Computed values

With DFT (r2SCAN), we obtain for P(i) in indium phosphide (charge +1, Cs symmetry, local vibrational mode: the 7th highest of 7 found about its light atoms, in a phonon gap) a KE(defect P)/KE(mode) of 0.52, an E_kin(atom)/E_kin(mode) for P at 2.23 Å from the defect's P (higher ratio of 2 such atoms) of 0.10, a mode localisation by kinetic energy fraction on the more weakly participating of 2 P neighbours 2.23 Å from the defect's P of 0.09, a modal KE fraction (nearby In, higher value of 2) of 0.08, a fractional contribution of a nearby indium atom to the kinetic energy of the mode (lesser of 2 such contributions) of 0.07 and an angle between ⟨111⟩ and the displacement of the defect P atom of 17 °.
Calculations on the Mg(Si)-C(Si) associate in 4H-silicon carbide (4H polytype, charge +1, Cs symmetry, local vibrational mode: the 3rd highest of 4, mostly of atoms other than the defect's C, in a phonon gap) with DFT (r2SCAN) (remark: the ground state's spin is unsure) yield an E_kin(atom)/E_kin(mode) for C at 1.56 Å from the defect's C (higher ratio of 2 such atoms) of 0.38, a mode localisation by kinetic energy fraction on the more weakly participating of 2 C neighbours 1.56 Å from the defect's C of 0.37 and a KE(defect C)/KE(mode) of 0.02.
Calculations on the B(Ga)-B(Ga) associate in gallium nitride (charge +1, C1 symmetry, local vibrational mode: the 13th highest of 13 found about its light atoms, mostly of atoms other than the defect's B and B, in a phonon gap) with DFT (r2SCAN) (remark: further local modes may be missing) yield a fraction of the mode's kinetic energy on one N atom 1.60 Å from the defect B atom of 0.54, a modal KE fraction on the defect B with the larger d_min(B–N) of 0.09, a fraction of the mode's kinetic energy on one N atom 1.65 Å from the defect B atom of 0.09 and a fraction of the mode's kinetic energy on a nearby Ga atom of 0.07.
With DFT (r2SCAN), we obtain for the N(O)-C(O) associate in corundum (alumina) (charge +1, C1 symmetry, local vibrational mode: the only one, mainly a stretch of N-C) (remark: the ground state's spin is unsure) a KE(defect C)/KE(mode) of 0.57, a KE(defect N)/KE(mode) of 0.42 and an angle between the c axis and the displacement of the defect C atom of 36 °.
With DFT (r2SCAN), we obtain for the P(Se)-O(Se) associate in 2H-tungsten diselenide (2H polytype, at the measured lattice, charge 0, C1 symmetry, local vibrational mode: the 2nd highest of 7) a KE(defect O)/KE(mode) of 0.96 and an angle between the c axis and the displacement of the defect O atom of 84 °.